Computed values

Compound  System  Method  Remark  E(adsorbed products) − E(separated reactants) [eV]
clean (0001) facet of Ru  reaction HfCp2Me2 → Hf(C5H5)2Me* + Me* (HfCp2Me2 = bis(cyclopentadienyl)dimethylhafnium), surface cell area 1.01 nm²  RPBE//r2SCAN+rVV10  not checked against measurements  0.34